Calculated properties

Calculations on aqueous [Pd(C2H3N3)2(H2O)2]²⁺ (square planar, singlet, ligand bound by 2 ring N, protonated at ring N ×2; ligand, in any protonation state: 1,2,4-triazole) with ωB97M-V/SMD//B3LYP-D4 with no outer waters yield a HOMO energy of -10.628 eV, a LUMO energy (may be a diffuse state) of -0.382 eV, a continuum solvation energy of -799.7 kJ/mol and a dipole moment (about the center of mass) of 7.45 D.
With ωB97M-V/SMD//B3LYP-D4 with no outer waters, we obtain for aqueous [SbOF3(OH)2]²⁻ (octahedral, singlet) a HOMO energy of -9.695 eV, a LUMO energy (may be a diffuse state) of 0.487 eV, a continuum solvation energy of -903.3 kJ/mol and a dipole moment (about the center of mass) of 4.74 D.
With ωB97M-V/SMD//B3LYP-D4 with no outer waters, we obtain for aqueous [Ru(C10H12N2O8)(H2O)]²⁻ (octahedral, singlet, ligand bound by 2 amine N and 3 carboxyl O; ligand, in any protonation state: ethylenediaminetetraacetate) a HOMO energy of -7.169 eV, a LUMO energy (may be a diffuse state) of 0.933 eV, a continuum solvation energy of -762.0 kJ/mol and a dipole moment (about the center of mass) of 14.88 D.
Calculations on [V(NH3)(OH)(H2O)4]²⁺ in aqueous solution (octahedral coordination, spin triplet) with ωB97M-V/SMD//B3LYP-D4 with no outer waters yield a HOMO energy of -9.856 eV, a LUMO energy (may be a diffuse state) of -0.109 eV, a continuum solvation energy of -930.2 kJ/mol and a dipole moment (about the center of mass) of 6.78 D.
Calculations on [Ti(NO3)(H2O)5]²⁺ in aqueous solution (pentagonal bipyramidal, doublet, ligand bound by 2 O; ligand, in any protonation state: nitrate) with ωB97M-V/SMD//B3LYP-D4 with no outer waters yield a HOMO energy of -9.592 eV, a LUMO energy (may be a diffuse state) of -0.013 eV, a continuum solvation energy of -982.3 kJ/mol and a dipole moment (about the center of mass) of 18.38 D.
With ωB97M-V/SMD//B3LYP-D4 with no outer waters, we obtain for [Ga(C6H19N4)(OH)(H2O)2]³⁺(aq) (octahedral, singlet, ligand bound by 3 amine N, protonated at amine N; ligand, in any protonation state: triethylenetetramine) a HOMO energy of -10.825 eV, a LUMO energy (may be a diffuse state) of 0.394 eV, a continuum solvation energy of -1656.9 kJ/mol and a dipole moment (about the center of mass) of 5.95 D.
Calculations on [Zr(C5H7O2)2(H2O)4]²⁺ in aqueous solution (square antiprismatic, singlet, ligand bound by 4 carbonyl O; ligand, in any protonation state: acetylacetonate) with ωB97M-V/SMD//B3LYP-D4 with no outer waters yield a HOMO energy of -9.316 eV, a LUMO energy (may be a diffuse state) of 0.034 eV, a continuum solvation energy of -738.0 kJ/mol and a dipole moment (about the center of mass) of 10.14 D.
Calculations on [Zr(C3H2O4)2(OH)(H2O)2]- in aqueous media (pentagonal bipyramidal, singlet, ligand bound by 4 carboxyl O; ligand, in any protonation state: malonate) with ωB97M-V/SMD//B3LYP-D4 with no outer waters yield a HOMO energy of -9.994 eV, a LUMO energy (may be a diffuse state) of 0.680 eV, a continuum solvation energy of -328.5 kJ/mol and a dipole moment (about the center of mass) of 10.52 D.